KNaH₄N₂ (space group #6)
functional: r²SCAN
electron effective mass m*: 0.45 m_0

Ru₃Co₂Ni (space group #164)
functional: LDA
magnetic moment per atom: 0.00 μB/atom

ordered Sn₀.₁₂₅Si₀.₈₇₅ (space group #38), +2% (001) biaxial strain
functional: r²SCAN
maximum first-shell bond length around tin: 2.555 Å
lattice strain Δd/d0 of the (001) planes: -1.526 %

Ga₄TeSe₂S (space group #160), +2.4% biaxial (0001) strain at constant perpendicular cell length
functional: CHGNet 0.3.0+D3(BJ) (machine-learned potential)
energy difference ΔE with respect to the unstrained lattice: 4.625 meV/atom
⟨σ∥⟩ (tension positive): 1.399 GPa